* hexagonal TiZrWN3 (P-6, hexagonal), lattice parameters set to TiNbWN3 values: r2SCAN meta-GGA resistivity ρ at 300 K 33.8 uOhm cm
* cubic PtRuAl2 (Fm-3m, cubic): DFT (PBEsol) resistivity ρ at 300 K 5.3 uOhm cm